Formula	Space group	Functional	Remark	Highest zone-center phonon frequency [cm⁻¹]
SrNi2Zn3	P6/mmm	PBEsol	without LO-TO splitting	254